First-principles data

With N12-SX, we obtain for the (110) surface of Ge2Si3 (C2/c) (9.4 Å film, hydrogen-capped) a calculated smallest direct gap of 2.868 eV. With DFT-r2SCAN, we obtain for the BeZnGe2As4(100) surface (I-42m) (13.8 Å thick film) an average distance from each atom to its closest neighbor of 2.328 Å, a distance between the top and bottom atomic planes of the slab of 12.95 Å and a shortest interatomic contact of 2.238 Å. Calculations on the Mg2La3Au3Sn(010) surface (Amm2) (13.1 Å thick film) with HISS yield a density of electronic states g(E) within roughly 0.2 eV on either side of the Fermi level of 0.654 states/eV per atom. With DFT-HSE06, we obtain for the (100) surface of In2TiO3 (Pnma) (6.0 Å film) an IP of 4.85 eV. With HSEsol, we obtain for the Ta4NiP(101) surface (P4/mcc) (5.7 Å thick film) (remark: doubtful: it includes the strain energy of another functional's geometry) a surface energy σ of 2.94 J/m^2. Calculations on a neutral Si antisite on the P site in Ca2Cu4Si3P (P4mm) (calculated in a cell of 40 atoms) with DFT-PBEsol yield a density of electronic states g(E) within roughly 0.4 eV on either side of the Fermi level of 0.279 states/eV per atom. With DFT-PBEsol, we obtain for LaPt2ZnSi (P4/nmm) a density of electronic states g(E) within roughly 0.4 eV on either side of the Fermi level of 0.685 states/eV per atom. Calculations on the CaSbF6(10-10) surface (R-3) (8.7 Å thick film) with SG4 (remark: doubtful: the cells may differ in a second way, such as a distortion that only some of them made, so their differences needn't come from the stated change) yield a density of electronic states g(E) within roughly 0.2 eV on either side of the Fermi level of 0.139 states/eV per atom. Calculations on the NbRu3Ge2(110) surface (P4/mmm) (6.3 Å thick film) with DFT-PBEsol yield a density of electronic states g(E) within roughly 0.2 eV on either side of the Fermi level of 0.492 states/eV per atom. With DFT-r2SCAN, we obtain for an In-on-Zn substitution in Y5Zn2Bi (I4/mcm) (1 out of 8) a substitution energy of -0.43 eV. Calculations on the (100) surface of CaMnNiP2 (I-4m2) (5.7 Å film) with DFT-r2SCAN (remark: doubtful) yield a workfunction of 4.03 eV. With DFT-PBEsol, we obtain for Nb2PdAl3 (P63/mmc) a density of electronic states g(E) within roughly 0.4 eV on either side of the Fermi level of 0.434 states/eV per atom. Calculations on Fe substituting for Cu in PdCu4In (F-43m) (1 in 16) with DFT-HSE06 yield a substitution energy of 0.63 eV. With DFT-PBEsol, we obtain for a Sn-on-P substitution (4-fold site) in Sr2Zn2P3 (P-1) (1 out of 12) (remark: doubtful) a total spin moment ms of the cell of 0.211 Bohr magnetons and a largest local spin magnetic moment μ_spin of 0.030 Bohr magnetons. Calculations on Mg5VRh6 (Cmmm) with r2SCAN+rVV10 yield a calculated E_gap of 0.00 eV. Calculations on a (10-11)-oriented slab of Fe3SnGe (~8 Å thick, indexed on the ordered crystal's axes, outermost Fe replaced by Co) with DFT-PBEsol yield a net spin moment of 1.06 μB per atom.